Simulation summary

Q: What does r2SCAN give for As at a Σ = 7 (321)[-111] symmetric tilt boundary in BCC Mo (interstitial site of lowest energy, 1 impurity atom per 0.93 nm²) (remark: this method missed its lab check)?
A: The solute binding energy relative to a substitutional site in bulk Mo, negative if bound is -0.50 eV.

Q: What does rev-vdW-DF2 give for C absorbed interstitially just beneath the RuAl(110) surface with Al/Ru termination (energetically most favourable site up to 2.15 Å into the slab, at 1.3 C atoms per square nanometre)?
A: The Δz of C from the topmost clean-surface atoms (positive outward) is -0.86 Å, the d_min(C–Ru) is 2.00 Å, the d_min(C–Al) is 2.01 Å and the q_Bader(C) is -1.41 e.

Task: estimate the r2SCAN result for an O atom (bonded to 3 Ga at 1.85 to 1.95 Å) in gallium zinc oxide (amorphous, 2 Ga per 1 Zn) (no defects, quench #7) (remark: such values missed their lab check; a learned potential made the glass).
Answer: ¹⁷O QCC (C_Q) 5.36 MHz and quadrupolar asymmetry parameter η_Q 0.13

Q: What does RPBE + harmonic transition-state theory on rescaled r2SCAN geometries and vibrations give for sulfur hopping between interstitial positions in pentatitanium trisilicide (Ti5Si3) (space group P63/mcm, hexagonal) (in the (001) plane, where transport is slowest) (remark: not checked against measurements; a lower path may have been missed)?
A: The base-10 logarithm of the diffusivity D (m²/s) at 100 °C is -82.3, the base-10 logarithm of the diffusivity D (m²/s) at 400 °C is -47.8, the base-10 logarithm of the diffusivity D (m²/s) at 800 °C is -31.8, the apparent activation energy of the diffusion coefficient at 400 °C is 5.74 eV and the base-10 logarithm of the Arrhenius prefactor for diffusion in m²/s at 400 °C is -4.8.

Task: estimate the RPBE//rev-vdW-DF2 result for the reaction H2* → 2 H* on Al/Sc-terminated Al3Sc(111) precovered with 16.4 Al per nm² (cell cross-section 1.16 nm^2).
Answer: activation barrier relative to the adsorbed reactant 0.93 eV and apparent activation energy relative to the gas-phase reactant 0.94 eV

Task: estimate the r2SCAN-D4/SMD//B3LYP-D4 with 12 explicit outer waters result for the [TiF(OH)(H2O)4]²⁺/[TiF(OH)(H2O)4]⁺ couple in aqueous solution (remark: the method's mean absolute error on like measurements is 0.30 V; a structure keeps a stray imaginary mode).
Answer: standard reduction potential E° versus the standard hydrogen electrode -0.39 V

Task: estimate the PBEsol with a finer k-mesh on r2SCAN+rVV10 geometries result for (0001)-oriented wurtzite AlN between short-circuited oxygen-terminated IrO2(101) electrodes (8 cation planes thick, rutile IrO2 strained to fit the film, single domain, polarized from bottom to top, with one N vacancy in the outermost layer at the bottom interface, one per 50 Å², neutral cell) (remark: not checked against measurements; an electrode reconstructed).
Answer: uncorrected vacancy formation energy referenced to N2 at 0 K 0.28 eV

Task: estimate the r2SCAN+rVV10 result for a reconstructed hydroxylated tetragonal SrTiO3(001), SrO-terminated, with OH bridging two Sr and lattice OH, after replacing 0.8 OH per nm² by Br (1.21 nm^2 surface supercell) (remark: from a provisional projection).
Answer: average Sr-O back-bond ICOHP before surface modification (bonds that stay intact, surface Sr that receives 1 added Br) -0.72 eV and avg. ICOHP (Sr–O back bonds, intact), after modification, surface Sr bound to 1 added Br -0.74 eV

Task: estimate the r2SCAN+rVV10 result for hafnium disulfide (HfS2) (space group P-3m1, trigonal) (1T polytype, shear on the (0001) plane along [1-100], all other stress components relaxed) (remark: the indices depend on the axes' setting, which may be turned 180° about c from the usual one).
Answer: volumetric strain at a shear strain of 1.4% 0.0 %, volumetric strain at a shear strain of 3.5% 0.2 %, volumetric strain at a shear strain of 5.2% 0.5 %, volumetric strain at a shear strain of 6.1% 0.6 %, volumetric strain at a shear strain of 7% 0.8 % and volumetric strain at a shear strain of 8.7% 1.1 %

Task: estimate the r2SCAN+rVV10 result for an N atom (in C4H12N2Zr; bonded to 2 C and Zr, and to Zr of the surface) of the adsorbed product of the step O-H* + O-Zr(NMe2)3* → (O)2Zr(NMe2)2* + HNMe2 (earlier: Zr(NMe2)4 binds at O-H and loses NMe2 as HNMe2) on ZrO2(-111) (monoclinic, hydroxylated, bridging OH at 4.5 nm⁻²) (θ = 0.75 nm⁻²) (remark: the product may have lower forms).
Answer: min. N-C bond distance 1.46 Å, largest bonded N–C distance 1.47 Å, nitrogen–zirconium bond length 2.24 Å, N(adsorbate)-Zr(surface) bond distance 2.39 Å and vertical offset Δz from the highest non-H atom of the pre-adsorption surface 1.1 Å

Q: What does binary-encounter-Bethe (BEB) theory on G0W0 levels//ωB97X-D3(BJ) give for gaseous GeCl4(NMe3) (name: tetrachloro(trimethylamine)germanium) (remark: not checked against measurements)?
A: The Maxwellian electron-impact ionization rate coefficient at T_e = 2 eV is 5.3e-16 m³/s, the Maxwellian electron-impact ionization rate coefficient at T_e = 3 eV is 5e-15 m³/s, the Maxwellian electron-impact ionization rate coefficient at T_e = 5 eV is 3.6e-14 m³/s and the Maxwellian electron-impact ionization rate coefficient at T_e = 10 eV is 2e-13 m³/s.

Q: What does r2SCAN ΔSCF on HSE06 geometries give for a Si atom (bonded to 1 H at 1.78 Å and 4 C at 1.89 to 1.95 Å; bonded to the added H; 6.8 Å into the 4H-SiC from the interface) at interstitial H (charge -1; 6.8 Å into the 4H-SiC from the interface) in a stack of nitrided SiO2 on 4H-SiC(11-20) (remark: atoms' shifts narrowly missed their lab check; one small model of the interface; the frozen core made Si's shifts 12% too large in test molecules)?
A: The E_B(Si 2p) − ⟨E_B⟩(Si 2p inside defect-free 4H-SiC) is -0.54 eV.